First-principles data

compound; method; remark; result
4H-SiC(0001) contacted by ScAs; r2SCAN; -; specific interfacial energy 2.13 J/m2
Fm-3m ThN(100) on P63mc BeO(10-10); r²SCAN+rVV10 with HSE06 band edges; this method failed a lab check: a barrier's change between two metals on one substrate; "electron Schottky barrier 3.55 eV; hole Schottky barrier 6.04 eV"
rhombohedral BaTiO3(11-20)/Cu2ZnGeSe4(001); r²SCAN+rVV10 with HSE06 band edges; -; "band offset VBM(BaTiO3) − VBM(Cu2ZnGeSe4) -2.53 eV; band offset CBM(BaTiO3) − CBM(Cu2ZnGeSe4) 0.34 eV"
PtSe2(0001) contact to BaF2(111); r²SCAN+rVV10 with HSE06 band edges; this method failed a lab check: a barrier's change between two metals on one substrate; "electron Schottky barrier 4.59 eV; hole Schottky barrier 4.24 eV"
La(111) on a zinc blende-structured SiC(110) substrate; r²SCAN+rVV10 with HSE06 band edges; -; electron Schottky barrier 0.71 eV
BiInO3(100)/Ca3WO6(010) interface; r²SCAN+rVV10; -; "W_sep 2.24 J/m2; shortest nearest-neighbour distance across the interface 2.07 Å; interfacial dipole 0.49 eV"
AgInTe2(110)/InGaSb2(112) [zincblende (110)], fit 2; r²SCAN+rVV10 with dielectric-dependent hybrid r²SCAN band edges; not checked against measurements; "band offset VBM(AgInTe2) − VBM(InGaSb2) -0.61 eV; band offset CBM(AgInTe2) − CBM(InGaSb2) 0.26 eV"
Pd2Ge(10-10)/HfS3(001) interface; r²SCAN+rVV10; this method failed a lab check: work of separation; W_sep 0.87 J/m2
In0.25Ga0.75N/GaN on ZnO(0001); HSE06 + spin-orbit coupling; this method failed a lab check: barrier for holes; band offset VBM(In0.25Ga0.75N) − VBM(GaN) 0.172 eV
junction between HgZnTe (Hg content 37.5%) and MgSeTe (Te content 56.25%), strained to MgS0.25Te0.75 (001); HSE06 + spin-orbit coupling; -; "band offset CBM(MgSe0.4375Te0.5625) − CBM(Hg0.375Zn0.625Te) 0.781 eV; band offset VBM(Hg0.375Zn0.625Te) − VBM(MgSe0.4375Te0.5625) 1.101 eV; calculated band gap Eg of Hg0.375Zn0.625Te 0.973 eV; calculated band gap Eg of MgSe0.4375Te0.5625 2.856 eV"
MoP(10-11)/TmN(100) interface; r²SCAN+rVV10; this method failed a lab check: work of separation; W_sep 1.67 J/m2
Cmcm YSi(111) on Pca21 Bi2MoO6(110); r²SCAN+rVV10; -; "shortest nearest-neighbour distance across the interface 1.70 Å; interfacial dipole -0.56 eV"